First-principles data

[r2SCAN+D3(BJ)] AlGa₂In₃S₂Se₄ (Cm, monoclinic) (remark: doubtful: it includes the strain energy of another functional's geometry): ΔE_mix vs. Cm In₃Ga₃S₂Se₄ and Cm In₃Al₃S₂Se₄ = 3.649 meV/atom